DFT results

Al<sub>2</sub>GaIn<sub>2</sub>Sb<sub>5</sub> (#160) / r2SCAN+D3(BJ)-ATM (remark: doubtful: the gap is so narrow that the bands may be inverted) / harmonic mean of the directional hole effective masses: 0.089 m_0
AuScSr<sub>2</sub>O<sub>6</sub> (#225) / LDA (remark: doubtful) / harmonic mean of the directional hole effective masses: 2.164 m_0
CdScRbF<sub>6</sub> (#149) / r2SCAN+SOC (remark: doubtful) / harmonic mean of the directional hole effective masses: 7.430 m_0
RhAgCs<sub>2</sub>H<sub>6</sub> (#164) / GGA-PBEsol / harmonic mean of the directional hole effective masses: 1.509 m_0 / VRH shear modulus G: 9.53 GPa / Young's modulus (Voigt–Reuss–Hill average): 24.84 GPa / C11: 30.06 GPa / C12: 12.86 GPa
MoMg<sub>4</sub>TeO<sub>10</sub> (#38) / GAM / harmonic mean of the directional hole effective masses: 2.116 m_0 / frequency of the highest optical mode at Γ in the computed cell: 805.2 1/cm
Ca<sub>3</sub>SSe<sub>2</sub> (#71) / TASK / harmonic mean of the directional hole effective masses: 0.573 m_0
ScKTe<sub>2</sub> (#194) / BEEF-vdW / harmonic mean of the directional hole effective masses: 0.354 m_0 / VRH shear modulus G: 17.42 GPa / Young's modulus (Voigt–Reuss–Hill average): 43.69 GPa / C11: 53.72 GPa / C12: 18.60 GPa
BiBa<sub>4</sub>SbO<sub>8</sub> (#65) / BEEF-vdW / harmonic mean of the directional hole effective masses: 1.222 m_0
GaAl2AsP2 (Cm) / MGGAC / harmonic mean of the directional hole effective masses: 0.342 m_0
CaMg2NP (P4/mmm) / mTASK / harmonic mean of the directional hole effective masses: 0.310 m_0 / median of the optical transition energies: 5.761 eV
CdSr<sub>2</sub>O<sub>3</sub> (#139) / r²SCAN (remark: doubtful) / harmonic mean of the directional hole effective masses: 1.346 m_0
Ga<sub>2</sub>ZnSrO<sub>5</sub> (#5) / r²SCAN / harmonic mean of the directional hole effective masses: 2.153 m_0
SnSr<sub>4</sub>Si<sub>2</sub>GeO<sub>12</sub> (#1) / HLE16 / harmonic mean of the directional hole effective masses: 4.116 m_0
copper(I) dicyanamide (#63) / TPSS (remark: doubtful) / harmonic mean of the directional hole effective masses: 1.067 m_0
HfRuBr6 (P-31m) / LDA / harmonic mean of the directional hole effective masses: 5.339 m_0 / frequency of the highest optical mode at Γ in the computed cell: 264.1 1/cm
WMoAgCs<sub>3</sub>O<sub>8</sub> (#156) / r²SCAN (remark: doubtful) / harmonic mean of the directional hole effective masses: 5.826 m_0
SrNa<sub>4</sub>As<sub>2</sub> (#166) / r2SCAN+SOC / harmonic mean of the directional hole effective masses: 0.335 m_0
MnGe4S2Se3 (R3m) / GGA-PBEsol (remark: not the ground state; doubtful: the gap is so narrow that the bands may be inverted) / harmonic mean of the directional hole effective masses: 0.266 m_0
PtPN (#198) / GGA-PBEsol / harmonic mean of the directional hole effective masses: 0.407 m_0 / VRH shear modulus G: 136.2 GPa / Young's modulus (Voigt–Reuss–Hill average): 343.9 GPa / frequency of the highest optical mode at Γ in the computed cell: 806.6 1/cm / enthalpy of mixing ΔH<sub>mix</sub> from the Pa-3 end members PtN<sub>2</sub> and PtP<sub>2</sub>: -104.7 meV per atom / Poisson's ratio ν<sub>H</sub> in the Hill approximation: 0.263
CdMg3Se2STe (Cm) / GGA-PBEsol (remark: doubtful) / harmonic mean of the directional hole effective masses: 0.416 m_0
FrLuO2 (P63/mmc) / LDA / harmonic mean of the directional hole effective masses: 0.778 m_0
ZnPb<sub>5</sub>Se<sub>6</sub> (#12) / GGA-PBEsol (remark: doubtful) / harmonic mean of the directional hole effective masses: 0.266 m_0
BiMgCaCl (#166) / r2SCAN+D3(BJ) / harmonic mean of the directional hole effective masses: 0.345 m_0
Rb<sub>2</sub>AsPS<sub>4</sub> (#1) / r²SCAN (remark: doubtful) / harmonic mean of the directional hole effective masses: 2.095 m_0